Relaxed structures from a DFT study of the etch step (*NH)(*O)SiF2 + HF(g) + NH3(g) → (*NH)SiF3 + *OH + NH3(g) (HF breaking the Si-O back bond, with NH3 as the proton's relay; once the site has reacted with 1 HF) on amorphous Si2N2O with 1.7 NH2, 3.4 OH and 3.4 NH per nm²

They can include metastable forms, forms that only their symmetry keeps from distorting, and reference structures, such as a clean host or a free molecule. Many lattices were held, and may come from another functional. Learned potentials proposed many of the starting structures, and made any amorphous part.

A slab (3 F, 28 H, 39 N, 17 O and 35 Si atoms), relaxed in r2SCAN+rVV10 with the first 43 atoms held:
122
Lattice="10.922 0 0 0.0679 10.7905 0 0 0 27.5" pbc="T T F"
H 0.708 9.594 6
H 10.115 7.177 6.79
N 0.896 10.101 6.853
H 7.609 5.787 6.981
H 4.85 7.588 7.139
H 3.106 3.447 7.18
H 0.412 4.178 7.151
H 6.426 8.573 7.28
H 3.903 5.499 7.486
H 7.761 3.693 7.649
O 9.733 1.228 7.785
H 4.053 0.94 7.923
N 7.094 8.241 7.956
Si 10.594 10.637 7.956
N 2.712 3.195 8.079
Si 4.576 6.609 8.206
Si 7.427 6.565 8.23
Si 10.137 7.73 8.165
N 9.49 9.339 8.226
N 7.232 0.273 8.261
Si 1.631 9.395 8.302
H 3.095 9.39 8.338
N 7.762 3.069 8.437
Si 1.142 3.917 8.402
H 6.286 0.528 8.525
Si 8.35 1.501 8.583
N 0.922 7.84 8.628
Si 3.59 1.934 8.909
Si 7.85 9.495 8.861
N 6.018 6.035 9.082
N 8.939 6.819 9.06
N 0.775 10.541 9.269
N 3.588 7.161 9.469
O 0.424 2.97 9.571
N 1.164 5.246 9.554
Si 1.85 6.815 9.665
O 4.874 2.335 9.835
O 2.588 1.441 10.069
Si 8.107 3.356 10.133
N 8.503 1.684 10.305
N 9.365 4.446 10.44
Si 9.002 6.091 10.548
Si 0.161 4.258 10.594
Si 1.461 0.435 10.613
N 7.66 9.658 10.61
Si 6.155 5.459 10.716
N 6.688 3.828 10.954
Si 3.83 7.167 11.191
Si 7.774 0.535 11.255
Si 5.571 2.561 11.288
N 7.507 6.329 11.341
O 10.334 6.602 11.298
N 2.099 7.243 11.35
O 2.443 10.012 11.262
O 4.787 5.875 11.489
N 0.462 1.03 11.919
N 6.271 1.102 11.959
Si 1.788 8.766 12.066
N 0.121 9.09 12.093
O 4.393 8.349 12.164
O 4.604 3.353 12.3
Si 7.969 9.212 12.317
N 0.392 4.009 12.35
N 8.807 10.729 12.534
Si 10.414 7.617 12.576
Si 10.471 10.606 12.702
Si 0.843 2.421 12.898
Si 7.955 6.424 12.976
N 8.811 7.905 12.973
Si 5.918 0.169 13.437
N 2.46 2.306 13.373
N 6.636 9.322 13.404
Si 3.734 3.39 13.637
Si 3.951 8.997 13.649
Si 10.663 5.047 13.728
N 8.907 5.155 13.678
N 0.345 6.695 13.724
N 2.286 8.664 13.716
N 4.293 10.707 13.713
O 3.444 4.902 14.166
N 6.783 6.435 14.189
O 0.022 2.134 14.308
O 10.707 10.466 14.332
Si 3.251 1.148 14.422
O 6.624 0.988 14.682
Si 6.405 8.068 14.663
Si 1.372 7.628 14.774
N 4.396 2.41 14.887
O 6.789 3.697 14.861
Si 7.655 5.074 14.909
N 4.758 8.237 14.926
Si 0.375 0.844 15.251
N 0.178 4.569 15.304
Si 6.021 2.342 15.357
N 2.053 0.605 15.502
H 10.765 9.055 15.46
H 0.277 3.62 15.609
Si 3.35 5.384 15.706
H 4.297 8.296 15.83
H 0.717 5.224 15.854
N 2.342 6.709 15.855
O 0.459 8.428 15.87
O 7.257 8.37 16.044
H 2.378 10.596 16.099
F 4.795 5.621 16.337
H 7.783 7.601 16.334
N 8.236 5.466 16.473
F 2.818 4.207 16.642
H 9.235 5.293 16.565
O 10.501 0.968 16.665
H 2.477 7.279 16.692
N 6.163 2.131 17.067
F 3.301 9.26 17.116
H 6.22 9.478 17.181
H 7.738 5.105 17.276
H 0.113 0.8 17.445
H 7.115 2.109 17.419
H 4.421 9.689 17.419
H 5.625 0.253 17.457
H 5.624 2.794 17.614
N 5.53 10.049 17.691
H 5.691 9.929 18.685

A slab (2 F, 24 H, 38 N, 17 O and 35 Si atoms), relaxed in r2SCAN+rVV10 with the first 43 atoms held:
116
Lattice="10.922 0 0 0.0679 10.7905 0 0 0 27.5" pbc="T T F"
H 0.708 9.594 6
H 10.115 7.177 6.79
N 0.896 10.101 6.853
H 7.609 5.787 6.981
H 4.85 7.588 7.139
H 3.106 3.447 7.18
H 0.412 4.178 7.151
H 6.426 8.573 7.28
H 3.903 5.499 7.486
H 7.761 3.693 7.649
O 9.733 1.228 7.785
H 4.053 0.94 7.923
N 7.094 8.241 7.956
Si 10.594 10.637 7.956
N 2.712 3.195 8.079
Si 4.576 6.609 8.206
Si 7.427 6.565 8.23
Si 10.137 7.73 8.165
N 9.49 9.339 8.226
N 7.232 0.273 8.261
Si 1.631 9.395 8.302
H 3.095 9.39 8.338
N 7.762 3.069 8.437
Si 1.142 3.917 8.402
H 6.286 0.528 8.525
Si 8.35 1.501 8.583
N 0.922 7.84 8.628
Si 3.59 1.934 8.909
Si 7.85 9.495 8.861
N 6.018 6.035 9.082
N 8.939 6.819 9.06
N 0.775 10.541 9.269
N 3.588 7.161 9.469
O 0.424 2.97 9.571
N 1.164 5.246 9.554
Si 1.85 6.815 9.665
O 4.874 2.335 9.835
O 2.588 1.441 10.069
Si 8.107 3.356 10.133
N 8.503 1.684 10.305
N 9.365 4.446 10.44
Si 9.002 6.091 10.548
Si 0.161 4.258 10.594
Si 1.463 0.432 10.614
N 7.655 9.66 10.611
Si 6.157 5.46 10.716
N 6.689 3.829 10.952
Si 3.837 7.165 11.188
Si 7.774 0.537 11.254
Si 5.576 2.561 11.284
N 7.505 6.332 11.343
O 10.333 6.603 11.304
O 2.446 10.011 11.269
N 2.104 7.237 11.353
O 4.786 5.87 11.488
N 0.459 1.024 11.917
N 6.275 1.108 11.957
O 4.407 8.352 12.148
Si 1.803 8.757 12.071
N 0.137 9.085 12.109
O 4.591 3.351 12.279
N 0.386 4.01 12.349
Si 7.958 9.219 12.322
N 8.81 10.729 12.53
Si 10.407 7.621 12.581
Si 10.471 10.6 12.704
Si 0.837 2.419 12.89
Si 7.939 6.436 12.984
N 8.805 7.913 12.968
Si 5.925 0.192 13.445
N 2.452 2.297 13.366
N 6.632 9.344 13.419
Si 3.734 3.374 13.619
Si 3.997 8.996 13.646
Si 10.638 5.045 13.723
N 8.89 5.163 13.673
N 0.33 6.7 13.742
N 2.33 8.626 13.719
N 4.296 10.71 13.696
O 3.419 4.882 14.152
N 6.778 6.461 14.208
O 10.928 2.126 14.293
O 10.701 10.442 14.338
Si 3.256 1.145 14.409
O 6.626 1.014 14.678
Si 6.456 8.109 14.709
O 6.704 3.728 14.774
Si 1.402 7.604 14.76
N 4.384 2.409 14.883
Si 7.621 5.063 14.902
N 4.798 8.32 14.979
Si 0.349 0.84 15.237
N 0.167 4.55 15.286
Si 6.024 2.361 15.37
N 2.038 0.595 15.476
H 0.194 3.603 15.612
H 4.278 7.752 15.629
H 10.8 8.999 15.572
Si 3.317 5.282 15.708
N 2.377 6.669 15.846
H 0.673 5.198 15.865
O 0.576 8.424 15.919
O 7.38 8.412 16.018
H 2.291 10.516 15.97
F 4.761 5.506 16.339
H 7.795 7.613 16.384
N 8.187 5.342 16.489
H 9.197 5.238 16.552
O 10.493 0.94 16.657
F 2.726 4.15 16.652
H 2.176 6.963 16.797
N 6.31 2.257 17.043
H 7.75 4.786 17.215
H 0.121 1.033 17.438
H 6.734 1.414 17.401
H 5.65 2.646 17.698

A slab (3 F, 28 H, 39 N, 17 O and 35 Si atoms), relaxed in r2SCAN+rVV10 with the first 43 atoms held:
122
Lattice="10.922 0 0 0.0679 10.7905 0 0 0 27.5" pbc="T T F"
H 0.708 9.594 6
H 10.115 7.177 6.79
N 0.896 10.101 6.853
H 7.609 5.787 6.981
H 4.85 7.588 7.139
H 3.106 3.447 7.18
H 0.412 4.178 7.151
H 6.426 8.573 7.28
H 3.903 5.499 7.486
H 7.761 3.693 7.649
O 9.733 1.228 7.785
H 4.053 0.94 7.923
N 7.094 8.241 7.956
Si 10.594 10.637 7.956
N 2.712 3.195 8.079
Si 4.576 6.609 8.206
Si 7.427 6.565 8.23
Si 10.137 7.73 8.165
N 9.49 9.339 8.226
N 7.232 0.273 8.261
Si 1.631 9.395 8.302
H 3.095 9.39 8.338
N 7.762 3.069 8.437
Si 1.142 3.917 8.402
H 6.286 0.528 8.525
Si 8.35 1.501 8.583
N 0.922 7.84 8.628
Si 3.59 1.934 8.909
Si 7.85 9.495 8.861
N 6.018 6.035 9.082
N 8.939 6.819 9.06
N 0.775 10.541 9.269
N 3.588 7.161 9.469
O 0.424 2.97 9.571
N 1.164 5.246 9.554
Si 1.85 6.815 9.665
O 4.874 2.335 9.835
O 2.588 1.441 10.069
Si 8.107 3.356 10.133
N 8.503 1.684 10.305
N 9.365 4.446 10.44
Si 9.002 6.091 10.548
Si 0.161 4.258 10.594
Si 1.466 0.428 10.614
N 7.662 9.652 10.603
Si 6.16 5.462 10.72
N 6.69 3.829 10.951
Si 7.78 0.528 11.242
Si 3.834 7.159 11.19
Si 5.577 2.562 11.275
O 10.333 6.6 11.304
O 2.452 10.007 11.27
N 7.506 6.325 11.368
N 2.104 7.233 11.352
O 4.786 5.863 11.489
N 0.462 1.021 11.911
N 6.261 1.09 11.91
Si 1.806 8.754 12.076
N 0.141 9.081 12.102
O 4.407 8.336 12.162
O 4.617 3.345 12.304
N 0.39 4.002 12.346
Si 7.97 9.212 12.307
N 8.816 10.724 12.519
Si 10.414 7.618 12.582
Si 10.479 10.597 12.705
Si 0.837 2.408 12.893
Si 7.949 6.433 13.017
N 8.811 7.913 12.969
Si 5.904 0.175 13.377
N 2.46 2.28 13.36
N 6.625 9.345 13.377
Si 3.721 3.37 13.62
Si 10.65 5.034 13.717
N 8.892 5.157 13.708
N 0.331 6.693 13.738
N 2.332 8.61 13.724
Si 3.994 8.979 13.66
N 4.293 10.697 13.707
O 3.379 4.862 14.157
O 10.921 2.118 14.283
N 6.833 6.511 14.299
O 10.718 10.432 14.328
Si 3.245 1.136 14.418
O 6.634 1.02 14.576
Si 6.494 8.18 14.73
Si 1.4 7.588 14.771
N 4.405 2.411 14.883
O 6.858 3.707 14.973
Si 7.674 5.133 15.01
N 4.816 8.34 15.012
N 0.315 4.518 15.234
Si 0.317 0.842 15.267
Si 6.051 2.344 15.293
N 2.022 0.614 15.481
H 4.33 7.63 15.546
H 0.106 3.609 15.606
H 10.816 9.009 15.569
Si 3.239 5.236 15.725
H 0.236 5.232 15.946
N 2.39 6.678 15.852
O 0.566 8.407 15.921
O 7.443 8.54 15.994
H 2.266 10.571 16.034
F 4.707 5.446 16.318
H 7.659 9.461 16.274
N 8.112 5.441 16.611
O 10.52 0.924 16.688
F 2.689 4.105 16.684
H 4.658 9.879 16.687
H 9.568 0.625 16.796
H 8.337 6.402 16.843
H 2.197 6.982 16.801
F 8.096 0.175 16.992
H 7.235 1.184 17.027
N 6.336 1.907 16.994
H 8.645 4.781 17.156
H 5.572 1.246 17.297
N 4.694 10.475 17.518
H 6.418 2.676 17.652
H 3.753 10.56 17.887
H 5.242 9.954 18.198

A slab (2 F, 24 H, 38 N, 17 O and 35 Si atoms), relaxed in r2SCAN+rVV10 with the first 43 atoms held:
116
Lattice="10.922 0 0 0.0679 10.7905 0 0 0 27.5" pbc="T T F"
H 0.708 9.594 6
H 10.115 7.177 6.79
N 0.896 10.101 6.853
H 7.609 5.787 6.981
H 4.85 7.588 7.139
H 3.106 3.447 7.18
H 0.412 4.178 7.151
H 6.426 8.573 7.28
H 3.903 5.499 7.486
H 7.761 3.693 7.649
O 9.733 1.228 7.785
H 4.053 0.94 7.923
N 7.094 8.241 7.956
Si 10.594 10.637 7.956
N 2.712 3.195 8.079
Si 4.576 6.609 8.206
Si 7.427 6.565 8.23
Si 10.137 7.73 8.165
N 9.49 9.339 8.226
N 7.232 0.273 8.261
Si 1.631 9.395 8.302
H 3.095 9.39 8.338
N 7.762 3.069 8.437
Si 1.142 3.917 8.402
H 6.286 0.528 8.525
Si 8.35 1.501 8.583
N 0.922 7.84 8.628
Si 3.59 1.934 8.909
Si 7.85 9.495 8.861
N 6.018 6.035 9.082
N 8.939 6.819 9.06
N 0.775 10.541 9.269
N 3.588 7.161 9.469
O 0.424 2.97 9.571
N 1.164 5.246 9.554
Si 1.85 6.815 9.665
O 4.874 2.335 9.835
O 2.588 1.441 10.069
Si 8.107 3.356 10.133
N 8.503 1.684 10.305
N 9.365 4.446 10.44
Si 9.002 6.091 10.548
Si 0.161 4.258 10.594
Si 1.465 0.429 10.612
N 7.655 9.668 10.61
Si 6.159 5.464 10.72
N 6.689 3.831 10.952
Si 3.833 7.164 11.189
Si 7.774 0.544 11.263
Si 5.571 2.57 11.285
O 10.333 6.606 11.3
O 2.447 10.009 11.27
N 7.508 6.331 11.357
N 2.102 7.236 11.351
O 4.79 5.875 11.491
N 0.455 1.023 11.905
N 6.275 1.121 11.976
Si 1.803 8.756 12.074
N 0.137 9.087 12.107
O 4.398 8.347 12.155
O 4.58 3.369 12.266
N 0.397 4.008 12.338
Si 7.961 9.217 12.311
N 8.809 10.729 12.539
Si 10.412 7.621 12.579
Si 10.475 10.601 12.702
Si 0.843 2.415 12.874
Si 7.959 6.432 13
N 8.809 7.917 12.968
N 2.456 2.272 13.348
Si 5.905 0.18 13.44
N 6.621 9.34 13.39
Si 3.723 3.366 13.609
Si 10.654 5.037 13.709
N 8.902 5.157 13.683
N 0.333 6.693 13.73
N 2.321 8.616 13.722
Si 3.982 8.981 13.657
N 4.284 10.692 13.703
O 3.369 4.856 14.15
O 10.921 2.132 14.266
N 6.82 6.477 14.256
O 10.718 10.452 14.336
Si 3.253 1.14 14.409
O 6.595 0.943 14.731
Si 6.453 8.121 14.687
N 4.414 2.393 14.844
O 6.807 3.676 14.764
Si 1.399 7.586 14.767
Si 7.637 5.068 14.937
N 4.799 8.307 14.987
Si 0.353 0.867 15.237
N 0.319 4.525 15.226
Si 6.049 2.358 15.356
N 2.033 0.638 15.498
H 10.834 9.028 15.52
H 0.114 3.619 15.606
H 4.289 7.664 15.577
Si 3.237 5.233 15.716
H 0.233 5.24 15.936
N 2.383 6.673 15.85
O 0.549 8.409 15.905
O 7.433 8.458 15.961
H 2.305 10.665 16.136
H 7.479 9.393 16.187
F 4.706 5.445 16.304
N 8.026 5.294 16.564
O 10.531 1 16.671
H 9.571 1.08 16.654
F 2.688 4.103 16.676
H 2.192 6.973 16.801
H 8.309 6.217 16.865
N 6.407 2.326 17.025
H 8.423 4.559 17.127
H 6.273 3.205 17.511
H 6.03 1.574 17.587

A slab (3 F, 28 H, 39 N, 17 O and 35 Si atoms), relaxed in r2SCAN+rVV10 with the first 43 atoms held:
122
Lattice="10.922 0 0 0.0679 10.7905 0 0 0 27.5" pbc="T T F"
H 0.708 9.594 6
H 10.115 7.177 6.79
N 0.896 10.101 6.853
H 7.609 5.787 6.981
H 4.85 7.588 7.139
H 3.106 3.447 7.18
H 0.412 4.178 7.151
H 6.426 8.573 7.28
H 3.903 5.499 7.486
H 7.761 3.693 7.649
O 9.733 1.228 7.785
H 4.053 0.94 7.923
N 7.094 8.241 7.956
Si 10.594 10.637 7.956
N 2.712 3.195 8.079
Si 4.576 6.609 8.206
Si 7.427 6.565 8.23
Si 10.137 7.73 8.165
N 9.49 9.339 8.226
N 7.232 0.273 8.261
Si 1.631 9.395 8.302
H 3.095 9.39 8.338
N 7.762 3.069 8.437
Si 1.142 3.917 8.402
H 6.286 0.528 8.525
Si 8.35 1.501 8.583
N 0.922 7.84 8.628
Si 3.59 1.934 8.909
Si 7.85 9.495 8.861
N 6.018 6.035 9.082
N 8.939 6.819 9.06
N 0.775 10.541 9.269
N 3.588 7.161 9.469
O 0.424 2.97 9.571
N 1.164 5.246 9.554
Si 1.85 6.815 9.665
O 4.874 2.335 9.835
O 2.588 1.441 10.069
Si 8.107 3.356 10.133
N 8.503 1.684 10.305
N 9.365 4.446 10.44
Si 9.002 6.091 10.548
Si 0.161 4.258 10.594
Si 1.462 0.43 10.615
N 7.663 9.662 10.608
Si 6.16 5.465 10.72
N 6.69 3.832 10.952
Si 3.834 7.163 11.19
Si 7.781 0.539 11.26
Si 5.573 2.568 11.281
O 10.329 6.616 11.297
O 2.446 10.013 11.278
N 7.508 6.335 11.359
N 2.102 7.24 11.35
O 4.789 5.872 11.49
N 0.444 1.02 11.904
N 6.273 1.112 11.957
Si 1.806 8.757 12.082
N 0.142 9.087 12.133
O 4.406 8.34 12.163
O 4.586 3.364 12.272
N 0.396 4.007 12.338
Si 7.971 9.211 12.305
N 8.812 10.723 12.538
Si 10.417 7.615 12.587
Si 10.478 10.604 12.726
Si 0.828 2.409 12.876
Si 7.958 6.43 13.003
N 8.814 7.916 12.985
N 2.45 2.255 13.323
Si 5.913 0.174 13.421
N 6.629 9.336 13.383
Si 3.694 3.364 13.59
Si 10.653 5.027 13.714
N 8.902 5.159 13.684
N 0.342 6.679 13.726
N 2.334 8.602 13.727
Si 3.991 8.974 13.666
N 4.298 10.685 13.711
O 3.323 4.845 14.14
O 10.906 2.146 14.263
N 6.826 6.488 14.265
Si 3.238 1.127 14.395
O 10.713 10.475 14.36
O 6.614 0.981 14.677
Si 6.461 8.135 14.689
N 4.389 2.402 14.84
O 6.799 3.699 14.756
Si 1.4 7.577 14.767
Si 7.654 5.082 14.958
N 4.807 8.306 15.01
N 0.296 4.521 15.245
Si 0.323 0.909 15.284
Si 6.027 2.376 15.262
H 10.964 9.149 15.445
N 2.024 0.635 15.472
H 4.308 7.6 15.537
H 10.906 3.65 15.641
Si 3.196 5.203 15.713
H 8.243 8.911 15.811
H 0.179 5.256 15.933
N 2.367 6.657 15.857
O 0.534 8.422 15.87
O 7.36 8.572 16
H 2.288 10.699 16.152
F 4.678 5.401 16.284
N 8.045 5.241 16.582
O 10.56 0.997 16.71
F 2.669 4.069 16.678
H 2.175 6.958 16.808
H 9.783 1.606 16.933
H 8.346 6.133 16.944
N 6.299 2.264 17.009
H 8.454 4.435 17.056
H 7.42 2.361 17.187
F 8.729 2.585 17.257
H 6.312 9.834 17.306
H 4.717 10.057 17.257
H 5.957 1.328 17.366
H 5.84 3.016 17.519
N 5.563 10.407 17.698
H 5.496 10.179 18.685
